Within r2SCAN on r2SCAN+rVV10 geometries, Zr dopant on the Hf site at the 180° (100) domain wall in orthorhombic Pca2_1 HfO2 (with the tetragonal pattern reversed and the polar layers in register, charge 0, defect at (0, 0, 0) of the non-polar parent's cell, one defect per 51 Å² of wall) (remark: not checked against measurements) is found to have an E_bind (defect–wall, positive when attractive) of 0.036 eV and an unsigned energy difference of the defect between the two domains of 0.000 eV.
Within PBEsol on r2SCAN+rVV10 geometries, Yb in place of Ga at the 180° domain wall on (10-10) in wurtzite GaN (the zigzag inversion boundary IDB*, charge 0, one defect per 99 Å² of wall) (remark: not checked against measurements) is found to have an E_bind (defect–wall, positive when attractive) of 0.106 eV and an unsigned energy difference of the defect between the two domains of 0.000 eV.
an interstitial O at the 180° domain wall on (010) in polar orthorhombic (Pca21) HfO2 (same tetragonal distortion in both domains, no polar-layer offset, q = -2, defect at nonpolar parent coordinates (0, 0, 0.5), 53 Å² of DW per defect) was studied in PBEsol on r2SCAN+rVV10 geometries (remark: not checked against measurements; the defect partly reverses its neighbours; the defect changes its form as the wall passes; a layer can be half reversed, so the wall's places are only nominal; the extra O can hold its layer partly reversed; the wall slides freely from some places; uncorrected for its images' field, which can attract the wall), where its E_bind (defect–wall, positive when attractive) equals 0.083 eV.
paired La_Hf and V_O at the 180° DW on (100) in o-HfO2 (Pca2_1) (tetragonal mode unflipped at the wall, zero polar-layer shift, total defect charge +1, sites (0, 0, 0) and (0.25, -0.25, -0.25) of the nonpolar prototype cell, 3-fold O site, areal pair density 1/(51 Å²)) was studied in LDA on r2SCAN+rVV10 geometries (remark: not checked against measurements; the wall slides freely from some places; the fixed cell favours places midway through a step; the wall is held partway through a step, so it depends on the defects' spacing; uncorrected for its images' field, which can attract the wall), where its E_bind (defect–wall, positive when attractive) equals 0.222 eV.